DFT results

| Formula | Case | Theory | Quadrupole coupling eQVzz/h of ⁶⁹Ga [MHz] | Net spin on the atom (in its Voronoi cell) [electrons] |
|---|---|---|---|---|
| hexagonal gallium nitride | Mn atom occupying a Ga lattice site (Mn_Ga), charge +2, spin 1, about C3v symmetry, nucleus: Ga with 4 N at 1.93 to 2.04 Å, 3.21 Å from the atom with the most spin, mean of 3 alike | PBEsol on HSE06 geometries | 27.9 | 0.010 |